Simulation summary

When a 2D slab of Ga3Te2Se (+3% in-plane biaxial strain) is calculated with PET-OMAD-S+D3(BJ) (machine-learned potential), the strain energy per atom is 11.25 meV per atom and the average in-plane stress (tensile positive) is 1.519 N/m. When Na3BiO4 (space group Cmmm) (-1.6% biaxial strain in the (001) plane) is calculated with PET-OMat-S (machine-learned potential), the strain energy per atom is 2.732 meV per atom and the ⟨σ_∥⟩ (tension positive) is -2.056 GPa. We ran SevenNet-0 (machine-learned potential) on monoclinic MgZn5O6 (space group Cm) (-1.2% equibiaxial strain in (001)) and found that its strain energy per atom is 2.380 meV per atom and its ⟨σ_∥⟩ (tension positive) is -2.583 GPa. We ran PBEsol on Pb7S5Te2 (space group C2/m) (-0.75% uniaxial strain along [010]) and found that its strain energy per atom is 0.280 meV per atom and its uniaxial stress σ (positive in tension) is -0.436 GPa. When rhombohedral In2GeGa2Te5 (space group R3m) (-0.5% equibiaxial strain in (0001)) is calculated with PET-OMat-S (machine-learned potential), the strain energy per atom is 0.357 meV per atom and the ⟨σ_∥⟩ (tension positive) is -0.388 GPa. We ran SevenNet-0+D3(BJ) (machine-learned potential) on trigonal InGa7Se7S (space group P3m1) (under uniaxial strain of -1% in the [11-20] direction) and found that its strain energy per atom is 0.553 meV per atom and its uniaxial stress σ (positive in tension) is -0.703 GPa. When tetragonal SiO2 (space group I-4) (-1.5% equibiaxial strain in (110)) is calculated with PBE, the strain energy per atom is 1.939 meV per atom and the ⟨σ_∥⟩ (tension positive) is -0.943 GPa. When orthorhombic Ba3ZrSn2O9 (space group Cmmm) (-0.75% equibiaxial strain in (001)) is calculated with SevenNet-0 (machine-learned potential), the strain energy per atom is 1.547 meV per atom and the ⟨σ_∥⟩ (tension positive) is -2.244 GPa. We ran PET-OMAD-S (machine-learned potential) on monoclinic In4NPAs2 (space group Pm) (ε = +2.4% along [010], all other strain components zero) and found that its strain energy per atom is 4.564 meV per atom and its uniaxial stress σ (positive in tension) is 2.451 GPa. We ran PBE on ZrTi3O8 (space group C222) (+1% uniaxial strain along [010]) and found that its strain energy per atom is 0.340 meV per atom and its uniaxial stress σ (positive in tension) is 1.051 GPa. We ran LDA on a 2D slab of PtAsF (uniaxial ΔL/L_0 = +0.75% along the in-plane direction orthogonal to a shortest lattice vector) and found that its strain energy per atom is 0.239 meV per atom and its uniaxial membrane stress (negative in compression) is 0.300 N/m. We ran r²SCAN on HgZn3Se2Te2 (space group Pmm2) (+0.5% biaxial strain in the (001) plane) and found that its strain energy per atom is 0.229 meV per atom and its ⟨σ_∥⟩ (tension positive) is 0.307 GPa.